Zn2SnO4 (P4122) with Ce replacing 12.5% of the Sn atoms, i.e. 1.5×10²¹ Ce atoms per cm³, periodic array of neutral dopants, at the undoped r2SCAN lattice, site symmetry 2
functional: r²SCAN
remark: not checked against measurements
average bond length around Ce: 2.239 Å
min. NN distance of Ce: 2.155 Å
longest bond length around Ce: 2.314 Å
deviation of the cerium position from the ideal site: 0.13 Å
mean undoped-host bond length at the substitution site: 2.076 Å